{"compound": "clean Al(111) + 7.3 Cl/nm²", "system": "recoil ejection of AlCl2 from the surface, single trajectory, 6.847 eV kick to the whole AlCl2 group along the outward normal (2 Al-Cl surface bonds, Al 2.07 Å below the topmost atom), 0.83 nm² cell at 0 K, fragment taken as the kicked atoms with the ligands they carried, less any lost on the way", "method": "r²SCAN molecular dynamics", "remark": "the fragment may still share charge with the slab where its flight was stopped", "force pulling the departing fragment back (at 14.95 fs) [eV/Å]": 2.34, "force pulling the departing fragment back (at 29.46 fs) [eV/Å]": 3.01, "force pulling the departing fragment back (at 48.85 fs) [eV/Å]": 3.31, "force pulling the departing fragment back (at 71.98 fs) [eV/Å]": 3.37, "force pulling the departing fragment back (at 113.08 fs) [eV/Å]": 0.68}